At the revTPSS level, the neutral V_{Cd} defect in CdO in Pm-3n, No. 223 (24 atoms per supercell) shows a cell spin magnetic moment of 2 μ_B and a largest single-site spin moment (m_max) of 0.262 μ_B. According to optB86b-vdW, the In_{Sn} defect in Tl2Sn2S3 in C2/c, No. 15 (1 out of 8) has a cell spin magnetic moment of 1.001 μ_B and a largest single-site spin moment (m_max) of 0.218 μ_B. According to r2SCAN+D3(BJ), a neutral As vacancy in Al4PAsSb2 in I-4 (40-atom cell) has a cell spin magnetic moment of 0.994 μ_B and a largest single-site spin moment (m_max) of 0.059 μ_B. At the BEEF-vdW level, Ti substituting for Cd in stannite Cu2CdSnS4 in I-42m (1 in 4) (remark: doubtful) shows a cell spin magnetic moment of 0.295 μ_B and a largest single-site spin moment (m_max) of 0.178 μ_B. According to DFT-PBEsol, the neutral H_{i} defect in BaTiO3 in C2/m, No. 12 (30 atoms per supercell) has a cell spin magnetic moment of 1 μ_B and a largest single-site spin moment (m_max) of 0.304 μ_B. According to WC, Sb substituting for Ti (site 1 of 2) in Cu2Ti3O8 in C2/m (1 in 6) (remark: not the ground state) has a cell spin magnetic moment of 3 μ_B and a largest single-site spin moment (m_max) of 0.467 μ_B. At the BEEF-vdW level, Cl substituting for O (site 5 of 6) in K2Cu3Se4O12 in P-1 (1 in 24) shows a cell spin magnetic moment of 5 μ_B and a largest single-site spin moment (m_max) of 0.607 μ_B. At the DFT-PBEsol level, the neutral V_{Ge} defect in PbGeP2O8 in C2/c, No. 15 (48 atoms per supercell) shows a cell spin magnetic moment of 1.999 μ_B and a largest single-site spin moment (m_max) of 0.309 μ_B. According to DFT-PBEsol, the neutral V_{O} defect (site 3 of 3) in Rb4K2Fe2O5 in Cm, No. 8 (26 atoms per supercell) has a cell spin magnetic moment of 2 μ_B and a largest single-site spin moment (m_max) of 2.971 μ_B. At the DFT-PBEsol level, Mn substituting for Ge in Hf3Ge2 in P4/mbm (1 in 12) (remark: doubtful) shows a cell spin magnetic moment of 0.998 μ_B. At the MS-PBEl level, the Cr_{Ga} defect in rhombohedral LaGaO3 (1 out of 8) shows a cell spin magnetic moment of 2.998 μ_B and a largest single-site spin moment (m_max) of 2.768 μ_B. According to CAM-B3LYP, the neutral Cs_{i} defect in CsTiTe2 in C2/c, No. 15 (32 atoms per supercell) has a cell spin magnetic moment of 9 μ_B and a largest single-site spin moment (m_max) of 1.173 μ_B.